First-principles data

[optB88-vdW//rev-vdW-DF2] the reaction Ni(iPr-amd)2* + H* → Ni(iPr-amd)* + HiPr-amd* on Al/Ni-terminated NiAl(110), HiPr-amd: N,N'-diisopropylacetamidine, iPr-amd: N,N'-diisopropylacetamidinate (remark: this method puts whole depositions too far uphill): reaction energy with each species adsorbed separately = -1.18 eV
[rev-vdW-DF2//r²SCAN+rVV10] Cu2O(100) with 5.6 bridging OH/nm² (model of native copper oxide), reaction BuSH → SBu* + H* (by S-H scission; BuSH = butanethiol), in-plane cell area 1.43 nm² (remark: not checked against measurements): energy change from isolated reactants to adsorbed products, surface annealed = -1.54 eV
[scalar-relativistic LDA] isolated neutral H–Re atom pair, lowest-energy state found, with respect to the isolated atoms (remark: not checked against measurements): interaction energy ΔE_int at 0.07 Å = 8175.1 eV, interaction energy ΔE_int at 0.1 Å = 4657.2 eV, interaction energy ΔE_int at 0.125 Å = 3190.0 eV, interaction energy ΔE_int at 0.15 Å = 2286.0 eV, interaction energy ΔE_int at 0.2 Å = 1272.0 eV, interaction energy ΔE_int at 0.25 Å = 771.9 eV
[a collision-limit estimate on PBE0-D3(BJ) with Lindemann falloff] gas-phase reaction AlH(CH3)I → AlHI + CH3 (remark: not checked against measurements): log k upper limit (base 10, k in s⁻¹) at 300 °C and 100 Pa N2 = -12.9